First-principles data

Q: What does ωB97X-D3(BJ) give for the transition state of the gas-phase reaction MoO2Br2 + SiH3OH → MoO2(OSiH3)Br + HBr (singlet path; second reactant: a molecular model of a lone silanol, in its smallest model; surface modeled: silica)?
A: The magnitude of the imaginary frequency is 762 cm-1 and the total Hirshfeld charge on the first reactant's atoms is 0.00 e.

Q: What does ωB97X-D3(BJ) give for the transition state of the gas-phase reaction Al(CH3CH(CH3)O)(CH3)2 + B(OH)(OSiH3)2 → Al(OB(OSiH3)2)(CH3CH(CH3)O)(CH3) + CH4 (singlet path; second reactant: a molecular model of boron's hydroxyl; surface modeled: silica)?
A: The magnitude of the imaginary frequency is 1276 cm-1, the Al-H distance (additional bond between the two reactants) is 1.83 Å, the Al-H Mayer bond order (additional bond between the two reactants) is 0.16 and the total Hirshfeld charge on the first reactant's atoms is 0.02 e.

Q: What does ωB97X-D3(BJ) give for the transition state of the gas-phase reaction Hf(CH3O)(MeCp)2(CH3) + SiH3OH → Hf(OSiH3)(MeCp)2(CH3) + CH3OH (singlet path; second reactant: a molecular model of a lone silanol, in its smallest model; surface modeled: silica)?
A: The magnitude of the imaginary frequency is 406 cm-1 and the total Hirshfeld charge on the first reactant's atoms is 0.09 e.

Task: estimate the ωB97X-D3(BJ) result for the activated complex of the gas-phase reaction in which SiHCl$_3$ silylates Zn(C$_2$H$_5$)$_2$ to yield Zn(SiCl$_3$)(C$_2$H$_5$) and C$_2$H$_6$ (singlet-state reaction).
Answer: magnitude of the imaginary frequency 1435 cm-1, Zn-H distance (additional bond between the two reactants) 1.91 Å, Zn-H Mayer bond order (additional bond between the two reactants) 0.16, Zn-Cl distance (additional bond between the two reactants) 2.54 Å, Zn-Cl Mayer bond order (additional bond between the two reactants) 0.35 and total Hirshfeld charge on the first reactant's atoms 0.20 e